DFT results

BeCu2BrCl3 [Cm]
functional: DFT (r2SCAN)
avg. distance from Cl to its 3 NNs: 2.225 Å
avg. distance from Br to its 3 NNs: 2.359 Å

HgPb<sub>2</sub>Cl<sub>4</sub> [C2/m, No. 12]
functional: DFT (r2SCAN)
avg. distance from Cl to its 3 NNs: 2.933 Å

Ca<sub>2</sub>Cl<sub>3</sub>F [Pmn2<sub>1</sub>, No. 31]
functional: DFT (r2SCAN)
avg. distance from Cl to its 3 NNs: 2.848 Å

Ag<sub>2</sub>HfBr<sub>5</sub>Cl [Cm, No. 8]
functional: HSE06+D3
avg. distance from Cl to its 3 NNs: 2.790 Å
avg. distance from Br to its 3 NNs: 2.785 Å